non-crystalline 67ZrO2–33HfO2 (mol%) by r2SCAN (remark: a learned potential made the glass) -> dielectric constant κ (static) 23.439
non-crystalline Ge24Se60S16 by r2SCAN+rVV10 (remark: a learned potential made the glass; its conductivities tend to be high) -> minimum thermal conductivity at 300 K (Cahill-Pohl model) 0.25 W m⁻¹ K⁻¹, glass-limit thermal conductivity from Cahill's formula for T ≫ ΘD 0.25 W m⁻¹ K⁻¹, longitudinal sound speed cL 2.12 km/s, transverse sound speed cT 1.17 km/s